Rh(CH2CHCH2)3/N2O thermal ALD process for Rh on Rh(111), doses: 10 Pa for 2 s then 100 Pa for 10 s, with 5 s purges by a mean-field microkinetic model on rev-vdW-DF2 (worse than guessing on published processes) (remark: this model missed its lab check; the model has no sink for the precursor's carbon, so any that stays limits growth; no growth of Rh, with solid C favoured; that may be false, as this functional puts deposition too far uphill) → net Rh growth per cycle (100 °C) 0.00 atoms/nm²
AB-type thermal ALD process (A = Rh(CH2CHCH2)(CO)2, B = SiH4) for RhSi on Si-terminated RhSi(011) in the MnP structure (lattice constants b < a < c), doses: 10 Pa for 2 s then 100 Pa for 10 s, with 5 s purges by a mean-field microkinetic model on rev-vdW-DF2 (worse than guessing on published processes) (remark: this model missed its lab check; growth from the precursor alone may be false; the model has no sink for the precursor's carbon, so any that stays limits growth; self-limited growth, with solid SiC favoured) → net Rh growth per cycle (200 °C) 2.4 atoms/nm², net Si growth per cycle (200 °C) 3.2 atoms/nm²